DFT results

r2SCAN+rVV10 run on Rb2GeAs2Se6 (P-3) finished: electron band mass = 0.78 m_0
r2SCAN+rVV10 run on Cs3Pr2YSe6 (C2/m) finished: electron band mass = 0.50 m_0
r2SCAN run on BiCuF6 (R-3) finished: electron band mass = 8.80 m_0
r2SCAN run on Pr2Nb2O7Cl2 (C2/m) finished: electron band mass = 3.90 m_0
r2SCAN run on CuRhSnS4 (Imma) finished: electron band mass = 0.49 m_0
r2SCAN+rVV10 run on Rb4HgP2S8 (P-1) finished: electron band mass = 1.40 m_0
r2SCAN run on Ba2V2Te2O11 (P21/m, no. 11) finished: electron band mass = 14.00 m_0
r2SCAN+rVV10 run on C8H14N2O7 (P-1, no. 2) finished: electron band mass = 25.00 m_0
r2SCAN run on Cu2Mg3Si4O14 (C2/c, no. 15) finished: electron band mass = 5.60 m_0
r2SCAN run on MgSb2O6 (magnesium antimonate) (P42/mnm, no. 136) finished: electron band mass = 0.31 m_0
r2SCAN+rVV10 run on CsHS3 (P21) finished: electron band mass = 1.20 m_0
r2SCAN+rVV10 run on Rb3ErTm2Te6 (C2/m) finished: electron band mass = 0.47 m_0